formula; space group; system; functional; remark; result
TiS; P-6m2; N at the S position, 1 in 18; r2SCAN+rVV10; -; density of states within about 0.4 eV of the Fermi level 0.355 states/eV per atom
La2Au3Zn4Ga; P-4m2; neutral Au vacancy (4-fold site), 30-atom cell; r²SCAN; -; density of states within about 0.4 eV of the Fermi level 0.567 states/eV per atom
RbLiHgF₆; P312; neutral F self-interstitial, 27-atom cell; r2SCAN+SOC; -; density of states within about 0.4 eV of the Fermi level 0.403 states/eV per atom
Zr₂Pd₃NiAl₂; P3m1; neutral Al monovacancy (next to 3 Ni and 3 Pd), 32-atom cell; HSE06; -; density of states within about 0.4 eV of the Fermi level 0.462 states/eV per atom
Ca₂IrPt₃Si₄; P-4m2; neutral N at an interstitial site, 30-atom cell; HSE06; -; density of states within about 0.4 eV of the Fermi level 0.265 states/eV per atom
Hf2RhAl3; R-3m; Ge substituting for Al, 8.33% Ge; r²SCAN; -; density of states within about 0.4 eV of the Fermi level 0.668 states/eV per atom
Mg₈YZn₄; I4/mmm; Cu at the Mg position (14-fold site), 1 in 32; r²SCAN; -; density of states within about 0.4 eV of the Fermi level 0.322 states/eV per atom
V₃P; Pm-3n; neutral P monovacancy, 32-atom cell; PBEsol; doubtful: the average over energy may be far from the value at the Fermi level itself, and can even change the other way; density of states within about 0.4 eV of the Fermi level 1.002 states/eV per atom
D019 MoCo3; P63/mmc; Pb substituting for Co, 1 in 18; HSE06; -; "density of states within about 0.4 eV of the Fermi level 0.452 states/eV per atom; spin polarisation near the Fermi level 7.20 %; net spin moment of the cell 32.49 μB; largest spin moment on one atom 2.002 μB"
MoCoPt14; P4/mmm; neutral Pt vacancy (site 5 of 5), 32-atom cell; PBEsol; -; "density of states within about 0.4 eV of the Fermi level 1.176 states/eV per atom; spin polarisation near the Fermi level -10.65 %; net spin moment of the cell 6.401 μB; largest spin moment on one atom 2.119 μB"
face-centered cubic Pd; -; Si at a substitutional site, 1 in 27; OFR2; -; density of states within about 0.4 eV of the Fermi level 1.490 states/eV per atom
Zr₈N₇; C2/m; -; r²SCAN; -; density of states within about 0.4 eV of the Fermi level 0.316 states/eV per atom
GeSiC; P1; neutral H at an interstitial site, 48-atom cell; r²SCAN; -; density of states within about 0.4 eV of the Fermi level 0.084 states/eV per atom
MoRu5; P-6m2; W substituting for Mo, 25% W; r²SCAN; -; density of states within about 0.4 eV of the Fermi level 0.872 states/eV per atom
ScHfPt₄In₂; P-6m2; -; PBEsol; -; density of states within about 0.4 eV of the Fermi level 0.505 states/eV per atom
Pb8Se3S3; C2/m; -; r²SCAN; -; density of states within about 0.4 eV of the Fermi level 0.356 states/eV per atom
LiVO₂; I4₁/amd; neutral O self-interstitial, 32-atom cell; BEEF-vdW; -; "density of states within about 0.4 eV of the Fermi level 0.406 states/eV per atom; net spin moment of the cell 0.007 μB; largest spin moment on one atom 1.618 μB"
CaZnIn₅; P4/mmm; Na at the Ca position, 1 in 4; PBEsol; -; density of states within about 0.4 eV of the Fermi level 0.434 states/eV per atom
VMn3Se6; R3; Ti substituting for Mn (site 2 of 3), 1 in 9; PBEsol; "not the ground state; doubtful"; "density of states within about 0.4 eV of the Fermi level 0.794 states/eV per atom; spin polarisation near the Fermi level -4.34 %; net spin moment of the cell 24.07 μB; largest spin moment on one atom 3.063 μB"
Sc₅PdGa₄; P4/mmm; neutral Ga monovacancy (8-fold site), 40-atom cell; r2SCAN+D3(BJ)-ATM; -; density of states within about 0.4 eV of the Fermi level 0.526 states/eV per atom
Nb₅WC₃N₃; P3m1; -; HSEsol; -; density of states within about 0.4 eV of the Fermi level 0.293 states/eV per atom
NbFePd₁₄; P4/mmm; neutral antisite Fe on the Pd sublattice (site 4 of 5), 32-atom cell; PBEsol; -; "density of states within about 0.4 eV of the Fermi level 0.984 states/eV per atom; spin polarisation near the Fermi level -12.59 %; net spin moment of the cell 11.74 μB; largest spin moment on one atom 3.252 μB"
Ru₅Ge; P2/m; -; WC; -; density of states within about 0.4 eV of the Fermi level 1.078 states/eV per atom
Ta₇Ir₆; R-3m; -; vdW-DF3-opt1; -; density of states within about 0.4 eV of the Fermi level 0.824 states/eV per atom
Ti₂CN; P3m1; neutral Ti monovacancy (site 5 of 6), 48-atom cell; MGGAC; -; density of states within about 0.4 eV of the Fermi level 0.221 states/eV per atom
Pt3In7; Im-3m; Al substituting for Pt, 1 in 12; r²SCAN; -; density of states within about 0.4 eV of the Fermi level 0.206 states/eV per atom
CeNiZn; P-62m; neutral Ni monovacancy (6-fold site), 27-atom cell; PBEsol; -; density of states within about 0.4 eV of the Fermi level 2.332 states/eV per atom
TaMo₇; P4/mmm; neutral C at an interstitial site, 32-atom cell; BEEF-vdW; -; density of states within about 0.4 eV of the Fermi level 0.611 states/eV per atom
TaRu₃B; Pm-3m; -; HSE06; -; density of states within about 0.4 eV of the Fermi level 0.205 states/eV per atom
MoCuAl₄; I4/mmm; neutral Mo monovacancy, 24-atom cell; AM05; -; density of states within about 0.4 eV of the Fermi level 0.359 states/eV per atom
Nb₃Mo₃AgAl; R3; -; PBEsol; -; density of states within about 0.4 eV of the Fermi level 1.055 states/eV per atom
Hf5SnSb2; C2/c; Al substituting for Sn, 1 in 4; PBEsol; -; density of states within about 0.4 eV of the Fermi level 0.680 states/eV per atom